Q: What does DFT (r2SCAN) give for Cu2CoSnS4 [I-42m]?
A: The nearest-neighbour Co–S distance is 2.29 angstrom, the nearest-neighbour Cu–S distance is 2.29 angstrom and the nearest-neighbour Sn–S distance is 2.45 angstrom.

Q: What does DFT (r2SCAN) give for K₂PdH₆ [Fm3̄m]?
A: The main component Vzz of the EFG tensor at K is 0.00 ×10²¹ V/m², the main component Vzz of the EFG tensor at Pd is 0.00 ×10²¹ V/m², the main component Vzz of the EFG tensor at H is 1.07 ×10²¹ V/m², the ηQ(H) is 0.00, the H quadrupolar coupling constant CQ (absolute value) is 0.074 MHz and the highest-frequency H NQR line is 0.056 MHz.

Task: estimate the DFT (r2SCAN) result for Sc₆CoBi₂ [P6̄2m].
Answer: Sc 3d PDOS per atom integrated over occupied states 1.9, band center ε_3d − EF of occupied Sc states -1.48 eV, Co 3d PDOS per atom integrated over occupied states 7.9, band center ε_3d − EF of occupied Co states -1.91 eV, Bi 6s PDOS per atom integrated over occupied states 1.7 and band center ε_6s − EF of occupied Bi states -11.58 eV

Q: What does DFT (r2SCAN) give for Ca₃LaZn₄ [P4/mmm]?
A: The ⟨q_Bader⟩(Ca) is 1.30 e, the ⟨q_Bader⟩(La) is 1.10 e and the ⟨q_Bader⟩(Zn) is -1.25 e.

Q: What does DFT (r2SCAN) give for LaHg2 [P6/mmm]?
A: The computed Eg (with SOC) is 0.00 eV.

Task: estimate the r2SCAN+U result for CeCr₃(BO₃)₄ [R32].
Answer: ⟨q_Bader⟩(Ce) 2.24 e, ⟨q_Bader⟩(Cr) 1.96 e, ⟨q_Bader⟩(B) 2.42 e and ⟨q_Bader⟩(O) -1.48 e

Task: estimate the r2SCAN+U shifted to the HSE06 gap result for KNi₄(PO₄)₃ [Pnnm].
Answer: refractive index for 589 nm light polarised parallel to the a-axis 1.73, n (E ∥ b, λ = 589 nm) 1.71 and refractive index n in the crystallographic c direction at λ = 589 nm 1.73

Q: What does hybrid DFT (HSE06) give for C₁₅H₁₂N₂O [P1̄]?
A: The computed band gap Eg is 3.5 eV.

Task: estimate the DFT (r2SCAN) result for YPd6Au6 [Immm].
Answer: optical absorption per unit volume of a small spherical particle in water between 400 and 700 nm 20 μm²/μm³ and optical absorption per unit volume of a small spherical particle in water between 700 and 1350 nm 5.7 μm²/μm³

Q: What does r2SCAN+U+rVV10 give for ordered Ba₀.₅Ca₀.₅MnCl₄ [P3̄]?
A: The magnetization M is 0.0 Bohr magnetons per atom.

Task: estimate the DFT (r2SCAN) result for Ni₆RhGa [C2/m].
Answer: magnetic moment at the Rh site 0.78 μB and magnetic moment at the Ga site -0.03 μB

Task: estimate the DFT (r2SCAN) result for TiCoRhSi [F4̄3m].
Answer: saturation magnetization 0.45 T and spin polarization at EF 100 %

Q: What does hybrid DFT (HSE06) give for NaLi₂Sb₃S₆ [C2/m]?
A: The computed Eg^dir is 1.61 eV, the computed Eg (with SOC) is 1.39 eV and the computed lowest direct energy gap with spin–orbit effects is 1.54 eV.

Task: estimate the r2SCAN+rVV10 shifted to the HSE06 gap result for CrB₆H₁₆ [P1̄].
Answer: E_onset (direct absorption, α = 1/μm) 3.46 eV, computed offset of the absorption onset above the band gap 0.16 eV, E_onset (direct absorption, α = 10/μm) 6.13 eV, direct contribution to the absorption coefficient at 589 nm 0.00 per μm and limiting efficiency of a 0.5-micrometre-thick solar cell based on the direct absorption spectrum 1.3 %

Q: What does DFT (r2SCAN) give for LaIrPdSi₂ [I4̄m2]?
A: The density of states at the Fermi level with spin-orbit coupling is 0.71 per eV per atom.

Task: estimate the DFT (r2SCAN) result for Y₂RuCuC [P4/mmm].
Answer: elastic modulus c11 221 GPa, elastic modulus c12 33.5 GPa, elastic modulus c13 46.0 GPa, elastic modulus c33 415 GPa, elastic modulus c44 33.1 GPa and elastic modulus c66 40.3 GPa

Q: What does DFT (r2SCAN) give for BaBiO₂I [Cmcm]?
A: The elastic modulus c44 is 20.8 GPa, the elastic modulus c55 is 16.7 GPa and the elastic modulus c66 is 13.4 GPa.

Q: What does r2SCAN+rVV10 give for EuAt₂ [P3̄m1]?
A: The average volume per atom is 46 Å^3/atom.

Q: What does DFT (r2SCAN) give for La₂CuZnSi₂ [P6̄m2]?
A: The enthalpy of formation is -0.7 eV per atom.

Q: What does DFT (r2SCAN) give for Zr2N2Te [P63/mmc]?
A: The elastic modulus c11 is 231 GPa, the elastic modulus c12 is 121 GPa, the elastic modulus c13 is 85.0 GPa, the elastic modulus c33 is 223 GPa and the elastic modulus c44 is 73.6 GPa.

Task: estimate the DFT (r2SCAN) result for Zr₃Rh₂Zn [P4/mmm].
Answer: interband ε2 at 3 eV 9.5 and interband ε2 at 5 eV 11

Task: estimate the DFT (r2SCAN) result for Zr3TaMn8 [Cm].
Answer: average volume per atom 16 Å^3/atom

Q: What does DFT (r2SCAN) give for CsLi₂(OH)₃ [P2₁/m]?
A: The Li quadrupolar coupling constant CQ (absolute value) is 0.131 MHz and the highest-frequency Li NQR line is 0.076 MHz.

Q: What does DFT (r2SCAN) give for YRuF₆ [R3̄]?
A: The bulk modulus B is 12 GPa.